Calculations on the conversion of adsorbed CH3C(O)2CHC(CH2)O and adsorbed oxygen into adsorbed CH3C(O)2CHC(CH)O and adsorbed OH on Mo(110) with RPBE//rev-vdW-DF2 yield an E_act vs. separately adsorbed reactants of 1.61 eV.